Simulation summary

Ca3IrAl3Si2(10-10) surface [P-62m, No. 189], 11.8 Å film by rVV10 => surface formation energy 1.11 J/m2